CdInVF6 [C2] by r²SCAN+U -> n(Cd 4d) per atom summed over filled states 10, mean energy of the filled cadmium 4d states measured from the valence band edge -7.74 eV, n(In 5s) per atom summed over filled states 1.9, mean energy of the filled indium 5s states measured from the valence band edge -1.44 eV, n(In 5p) per atom summed over filled states 0.3, mean energy of the filled indium 5p states measured from the valence band edge -4.95 eV